Computed values

r2SCAN run on Y3Pt5 (space group Cmmm) finished: 4d-projected local density of states at the Fermi level per eV per yttrium atom = 0.30, 5d-projected local density of states at the Fermi level per eV per platinum atom = 0.16
r2SCAN run on Ho5Ir3 (space group P4/ncc) finished: 5d-projected local density of states at the Fermi level per eV per holmium atom = 0.63, 5d-projected local density of states at the Fermi level per eV per iridium atom = 0.18
r2SCAN run on Mg5In4 (space group P63/mcm) finished: 5s-projected local density of states at the Fermi level per eV per indium atom = 0.097, 5p-projected local density of states at the Fermi level per eV per indium atom = 0.51
r2SCAN run on PuGa3 (space group R-3m) finished: 6d-projected local density of states at the Fermi level per eV per plutonium atom = 0.29, 5f-projected local density of states at the Fermi level per eV per plutonium atom = 1.44, 4s-projected local density of states at the Fermi level per eV per gallium atom = 0.021, 4p-projected local density of states at the Fermi level per eV per gallium atom = 0.16
r2SCAN+rVV10 run on TiS5 (space group Cmcm) finished: 3d-projected local density of states at the Fermi level per eV per titanium atom = 0.002, 3p-projected local density of states at the Fermi level per eV per sulfur atom = 0.004
r2SCAN run on Cu2AsS4 (space group I-42m) finished: 3d-projected local density of states at the Fermi level per eV per copper atom = 1.02, 4s-projected local density of states at the Fermi level per eV per arsenic atom = 0.010, 4p-projected local density of states at the Fermi level per eV per arsenic atom = 0.046, 3p-projected local density of states at the Fermi level per eV per sulfur atom = 0.84
r2SCAN run on MnPd3Al2 (space group P4/mmm) finished: 3d-projected local density of states at the Fermi level per eV per manganese atom = 0.22, 4d-projected local density of states at the Fermi level per eV per palladium atom = 0.20, 3p-projected local density of states at the Fermi level per eV per aluminum atom = 0.28
r2SCAN run on Zr2RhAs (space group P21/m) finished: 4d-projected local density of states at the Fermi level per eV per zirconium atom = 0.99, 4d-projected local density of states at the Fermi level per eV per rhodium atom = 0.31, 4s-projected local density of states at the Fermi level per eV per arsenic atom = 0.016, 4p-projected local density of states at the Fermi level per eV per arsenic atom = 0.15